First-principles data

When the (100) surface of BaMg2AuZn [I4mm] (4.5 Å film) is calculated with MS1, the density of states within about 0.2 eV of the Fermi level is 0.659 states/eV per atom.